DFT results

rev-vdW-DF2//r2SCAN+rVV10 gives the reaction O-H* + Ru(tmm)(CO)3 → O-Ru(CO)3(tmm·H)* (Ru(tmm)(CO)3 = tricarbonyl(trimethylenemethane)ruthenium) at a full inhibitor layer of trimethoxy(propyl)silane (bound by Si(nPr)(OMe)3 + H* → SiC5H13O2* + CH4O; 2.0 per nm²), less one molecule per cell, on amorphous TiO2 with 4.1 OH/nm² (1.46 nm² of surface per supercell) (remark: not checked against measurements; one patch of a glass that a learned potential made) a transition-state energy referenced to the reactants at infinite separation of 0.54 eV, an activation energy from the adsorbed state of 1.22 eV, an inhibitor-induced shift in transition-state energy (inhibited minus uninhibited surface, each at its best site) of 0.19 eV and a reaction energy from the separated reactants to the adsorbed products of -0.60 eV.